Calculated properties

With PET-MAD-S 1.6 (machine-learned potential), we obtain for Si substituting for Ge in Mg2Cu3Ge (space group R-3m) (1 in 4) a substitutional energy of -0.3 eV.
With PBEsol, we obtain for Zr₃CP (space group #63) an E_form of -1.2 eV/atom.
Calculations on neutral antisite Mo on the W sublattice in NbWMo₂ intermetallic (space group #225) (32-atom cell, from the pure elements) with rev-vdW-DF2 (remark: doubtful: it includes the strain energy of another functional's geometry) yield an E_form of 0.1 eV.
Calculations on the neutral Te vacancy (site 2 of 3) in Zn₈SSeTe₆ (space group #25) (32-atom cell, from the pure elements) with HSE06 (remark: doubtful: it includes the strain energy of another functional's geometry) yield an E_form of 3.2 eV.
With PBEsol, we obtain for the (100) surface of Cd2SnSiAs4 (space group I-4) (12.0 Å film) a specific surface energy of 0.7 J m⁻².
Calculations on the (112̄0) face of gold indium antimonide AuInSb (space group #156) (12.2 Å film) with PBEsol yield an electron work function of 4.5 eV.
With r²SCAN+D3(BJ), we obtain for Zn substituting for In (next to 1 In and 3 S) in In2Ga2SSe3 (space group P3m1) (1 in 8) (remark: doubtful) a substitutional energy of 0.7 eV.
Calculations on a neutral Ti vacancy (site 2 of 2) in NbTi2Mo2S10 (space group Cm) (30-atom cell) with GFN1-xTB (tight binding) (remark: doubtful: the cell, or its vacuum, may be too small for this result) yield a N(E) within ~0.4 eV of EF of 0.630 states/eV per atom.
Calculations on neutral antisite Al on the Ag sublattice in RuPtAgAl intermetallic (space group #216) (32-atom cell) with r²SCAN yield a N(E) within ~0.4 eV of EF of 0.707 states/eV per atom.
Calculations on a neutral O vacancy in Ba2ZrMoO6 (space group I4/mmm) (30-atom cell, from the pure elements) with r²SCAN (remark: doubtful) yield an E_form of 5.8 eV.
Calculations on Hf substituting for W in WRuB4 (space group P-6m2) (1 in 4) with WC (remark: doubtful: it includes the strain energy of another functional's geometry) yield a substitutional energy of 1.1 eV.
With PBEsol, we obtain for Pd3Se2 (space group Cmcm) a N(E) within ~0.4 eV of EF of 0.600 states/eV per atom.